Computed values

Calculations on a Nb substitutional on Hf (NbHf) in ordered Hf<sub>0.5</sub>Zr<sub>0.5</sub>Se<sub>2</sub> (P-3m1) (under +1.5% of biaxial strain in the (0001) plane, 1 in 4) with HSEsol yield a calculated gap between the highest occupied and lowest unoccupied levels of 0.000 eV, a net magnetic moment of the simulation cell (spin only) of 1.005 μ_B and a largest on-site spin moment of 0.645 μ_B. Calculations on Bi substituting for Se (site 2 of 2) in epsilon-InSe (P-6m2) (1 in 16) with PBE+D3(BJ) yield a calculated gap between the highest occupied and lowest unoccupied levels of 0.000 eV. With HSE06, we obtain for a neutral vacant H site (VH) (site 1 of 3) in Ba<sub>2</sub>H<sub>6</sub>CoO<sub>6</sub> (P2<sub>1</sub>/c) (30-atom cell) a calculated gap between the highest occupied and lowest unoccupied levels of 2.992 eV, a net magnetic moment of the simulation cell (spin only) of 5 μ_B and a largest on-site spin moment of 2.603 μ_B. With r²SCAN, we obtain for a S substitutional on O (SO) in LaZnSbO (P4/nmm) (1 in 8) a calculated gap between the highest occupied and lowest unoccupied levels of 0.092 eV. Calculations on a Sb substitutional on Ge (SbGe) (site 3 of 3) in ordered Si<sub>0.5</sub>Ge<sub>0.5</sub> (C2/m) (16.7% Sb) with GFN1-xTB (tight binding) yield a calculated gap between the highest occupied and lowest unoccupied levels of 0.000 eV. With r²SCAN, we obtain for a substitutional Li impurity (LiC) in a sheet of C (2.08% Li) (remark: doubtful: the moment doesn't fit the electron count, so bands are partly filled on this k-mesh) a calculated gap between the highest occupied and lowest unoccupied levels of 0.000 eV. With WC, we obtain for ordered InP<sub>0.5</sub>As<sub>0.5</sub> (P3m1) a calculated gap between the highest occupied and lowest unoccupied levels of 0.000 eV. Calculations on In substituting for Ge (site 2 of 3) in Ge3Si (P-6m2) (16.7% In) with SCAN yield a calculated gap between the highest occupied and lowest unoccupied levels of 0.000 eV. With SCAN, we obtain for a neutral vacant S site (VS) (site 2 of 3) in ordered MoS<sub>1.5</sub>Se<sub>0.5</sub> (P3m1) (24-atom cell) a calculated gap between the highest occupied and lowest unoccupied levels of 0.163 eV. Calculations on Sb substituting for Mo in WMoS4 (P-6m2) (under +2% of biaxial strain in the (0001) plane, 1 in 4) with PBE+D3(BJ) yield a calculated gap between the highest occupied and lowest unoccupied levels of 0.000 eV. With revTPSS, we obtain for a neutral In-on-Sb antisite in In3As2Sb (P3m1) (24-atom cell) a calculated gap between the highest occupied and lowest unoccupied levels of 0.000 eV. Calculations on a C substitutional on N (CN) (site 1 of 3) in Sc<sub>4</sub>YAlN<sub>6</sub> (C2) (16.7% C) with LDA yield a calculated gap between the highest occupied and lowest unoccupied levels of 0.000 eV. With PBE+D3(BJ), we obtain for a Se substitutional on Te (SeTe) (site 2 of 3) in tsumoite (BiTe) (5.56% Se) a calculated gap between the highest occupied and lowest unoccupied levels of 0.052 eV. Calculations on N substituting for O (next to 1 W) in tetragonal WO3 (P4/ncc) (4.17% N) with r²SCAN yield a calculated gap between the highest occupied and lowest unoccupied levels of 0.000 eV. Calculations on a N substitutional on O (NO) (next to 2 Cd and 4 Mg) in Mg<sub>2</sub>CdZnO<sub>4</sub> (P4/mmm) (1 in 16) with HSEsol yield a calculated gap between the highest occupied and lowest unoccupied levels of 0.745 eV, a net magnetic moment of the simulation cell (spin only) of 1 μ_B and a largest on-site spin moment of 0.458 μ_B. Calculations on a sheet of Sn3SSe3Te2 with LDA yield a calculated gap between the highest occupied and lowest unoccupied levels of 0.035 eV. Calculations on neutral S on the Se site (SSe) in ordered PbS<sub>0.5</sub>Se<sub>0.5</sub> (R-3m) (28-atom cell) with LDA yield a calculated gap between the highest occupied and lowest unoccupied levels of 0.023 eV. Calculations on a Hg substitutional on Ga (HgGa) (site 1 of 2) in Ga<sub>2</sub>Al<sub>3</sub>Sb<sub>4</sub>As (R3m) (16.7% Hg) with PBE yield a calculated gap between the highest occupied and lowest unoccupied levels of 0.000 eV. With PBE, we obtain for zincblende GaAs (F-43m) a calculated gap between the highest occupied and lowest unoccupied levels of 0.138 eV. Calculations on Fe substituting for Hf in BaSrHf2O6 (Cmmm) (25% Fe) with r²SCAN yield a calculated gap between the highest occupied and lowest unoccupied levels of 0.000 eV. With PBEsol, we obtain for a substitutional C impurity (CSi) (site 2 of 2) in R8 Si (under -1% of biaxial strain in the (0001) plane, 6.25% C) a calculated gap between the highest occupied and lowest unoccupied levels of 0.000 eV. Calculations on a neutral Ta vacancy (next to 6 P) in Ta2Nb2AsP3 (Cm) (24-atom cell) with r²SCAN (remark: doubtful: the moment doesn't fit the electron count, so bands are partly filled on this k-mesh) yield a calculated gap between the highest occupied and lowest unoccupied levels of 0.000 eV. With LDA, we obtain for a S substitutional on P (SP) (site 1 of 4) in ordered InP<sub>0.8</sub>As<sub>0.2</sub> (R3m) (8.33% S) a calculated gap between the highest occupied and lowest unoccupied levels of 0.000 eV. Calculations on Ga substituting for Sn (4-fold site) in SnSi2CGe2 (P3m1) (1 in 6) with PBE0 yield a calculated gap between the highest occupied and lowest unoccupied levels of 0.000 eV.